DFT results

Task: estimate the DFT-PBEsol result for the band of the bend of OH bonded to Hf and Si (one mode per cell) at the reacting site before the step O-H* + O-HfI3* → (O)2HfI2* + HI (earlier: HfI4 binds at O-H and loses I as HI) on amorphous SiO₂ surface model (OH coverage = 4.1 nm⁻²) (1.5 nm² cell) (remark: not checked against measurements; one small patch, and a learned potential made the glass; rough, from few k-points).
Answer: IR intensity per cell summed over both in-plane directions 73 km/mol